Simulation summary

Formula  Space group  System  Functional  Remark  Result
D022 Pd3Nb  -  (001) in-plane biaxial strain of -2.4%  PET-MAD-S 1.6 (machine-learned potential)  -  strain-induced change in total energy 17.23 meV per atom; half-trace of the in-plane stress tensor (compression negative) -7.768 GPa
Si3Ge7  I-4m2  +2.4% strain along the [100] axis, no transverse cell relaxation  GGA-PBEsol  -  strain-induced change in total energy 5.605 meV per atom; applied uniaxial stress (σ > 0 for tension) 3.498 GPa
Pt4Co  I4/mmm  (001) in-plane biaxial strain of +1.6%  MACE-MPA-0 (machine-learned potential)  -  strain-induced change in total energy 5.961 meV per atom; half-trace of the in-plane stress tensor (compression negative) 3.785 GPa
GaY3O6  Cmc2_1  (001) in-plane biaxial strain of -1%  PET-MAD-S 1.6 (machine-learned potential)  -  strain-induced change in total energy 2.322 meV per atom; half-trace of the in-plane stress tensor (compression negative) -2.861 GPa
AlWO4  C2/m  (001) in-plane biaxial strain of -1.2%  r²SCAN  -  strain-induced change in total energy 4.072 meV per atom; half-trace of the in-plane stress tensor (compression negative) -5.254 GPa
InIr2Y  P6_3/mmc  under uniaxial strain of +1.5% in the [1-100] direction  PET-MAD-S 1.6 (machine-learned potential)  -  strain-induced change in total energy 1.533 meV per atom; applied uniaxial stress (σ > 0 for tension) 1.676 GPa
CoNi7  Fm-3m  -0.5% biaxial strain in the (001) plane  MACE-MPA-0 (machine-learned potential)  -  strain-induced change in total energy 0.474 meV per atom; half-trace of the in-plane stress tensor (compression negative) -1.407 GPa
Cd3MgTe4  I-42m  (110) plane strained biaxially by +1.5%, remaining dimensions unchanged  PET-OMat-S (machine-learned potential)  -  strain-induced change in total energy 3.963 meV per atom; half-trace of the in-plane stress tensor (compression negative) 1.123 GPa
ZnNaSb  P4/nmm  (001) in-plane biaxial strain of +1.5%  MACE-MPA-0 (machine-learned potential)  -  strain-induced change in total energy 1.897 meV per atom; half-trace of the in-plane stress tensor (compression negative) 0.787 GPa
AlIn6Sb7  R3m  under uniaxial strain of -1.5% in the [1-100] direction  BEEF-vdW  -  strain-induced change in total energy 1.235 meV per atom; applied uniaxial stress (σ > 0 for tension) -0.741 GPa
AgSn2Sb  R-3m  -1% biaxial strain in the (0001) plane  MACE-MPA-0 (machine-learned potential)  -  strain-induced change in total energy 0.395 meV per atom; half-trace of the in-plane stress tensor (compression negative) -0.231 GPa
Bi3NiCo2La9  P-3m1  +2.4% strain along the [1-100] axis, no transverse cell relaxation  GGA-PBEsol  -  strain-induced change in total energy 4.126 meV per atom; applied uniaxial stress (σ > 0 for tension) 1.795 GPa
Sn2HfF8  C2/m  +1.5% biaxial strain in the (001) plane  SCAN+rVV10  doubtful: it relaxed to a cell whose proportions differ from the given one's by over 8%  strain-induced change in total energy 0.958 meV per atom; half-trace of the in-plane stress tensor (compression negative) 0.809 GPa
Cs2InF5  P4/mmm  +1.5% biaxial strain in the (001) plane, other dimensions held  r²SCAN  -  strain-induced change in total energy 0.354 meV per atom; half-trace of the in-plane stress tensor (compression negative) 0.535 GPa
IrBa2O6  Fm-3m  (110) in-plane biaxial strain of +1.5%  PET-OMat-S (machine-learned potential)  -  strain-induced change in total energy 1.612 meV per atom; half-trace of the in-plane stress tensor (compression negative) 1.111 GPa
Zn2CuBa  Cmcm  (100) in-plane biaxial strain of +1%  PET-OMat-S (machine-learned potential)  -  strain-induced change in total energy 0.804 meV per atom; half-trace of the in-plane stress tensor (compression negative) 0.550 GPa
AlMgAg2Sc4  R-3m  under uniaxial strain of +2.25% in the [11-20] direction  PET-OMat-S (machine-learned potential)  -  strain-induced change in total energy 2.417 meV per atom; applied uniaxial stress (σ > 0 for tension) 1.706 GPa
Nb2SrBa3O9  P6_3/mmc  (0001) in-plane biaxial strain of +3%  r²SCAN  -  strain-induced change in total energy 14.65 meV per atom; half-trace of the in-plane stress tensor (compression negative) 4.768 GPa
BaSrZr2O6  Amm2  +2% biaxial strain in the (100) plane  rigid-ion Morse (force field)  doubtful  strain-induced change in total energy 14.57 meV per atom; half-trace of the in-plane stress tensor (compression negative) 7.578 GPa
Al6Ru2Mo  Fmmm  (001) in-plane biaxial strain of +0.5%  SevenNet-l3i5 (machine-learned potential)  -  strain-induced change in total energy 0.398 meV per atom; half-trace of the in-plane stress tensor (compression negative) 0.922 GPa
SnPb2S3  Pmmn  (001) in-plane biaxial strain of -0.5%  rMS-RPBEl  -  strain-induced change in total energy 0.626 meV per atom; half-trace of the in-plane stress tensor (compression negative) -0.651 GPa
HfBa2O4  I4/mmm  (110) plane strained biaxially by +1%, remaining dimensions unchanged  MACE-MPA-0 (machine-learned potential)  -  strain-induced change in total energy 2.782 meV per atom; half-trace of the in-plane stress tensor (compression negative) 2.527 GPa
Pd4Mo  I4/m  (001) in-plane biaxial strain of +3%  MEAM (force field)  -  strain-induced change in total energy 11.72 meV per atom; half-trace of the in-plane stress tensor (compression negative) 3.873 GPa
CSi5  C222  (010) in-plane biaxial strain of +3%  GGA-PBEsol  -  strain-induced change in total energy 17.55 meV per atom; half-trace of the in-plane stress tensor (compression negative) 5.486 GPa